* O6Sc2V3 (space group Pnma, No. 62): r2SCAN+U B0 155 GPa